r²SCAN+U run on triclinic YFe2O4 (P-1) finished: single-crystal elastic constant C44 = 70.8 GPa, single-crystal elastic constant C55 = 58.4 GPa, single-crystal elastic constant C66 = 53.1 GPa, single-crystal elastic constant C14 = -2.4 GPa, single-crystal elastic constant C15 = 0.0 GPa, single-crystal elastic constant C16 = -3.0 GPa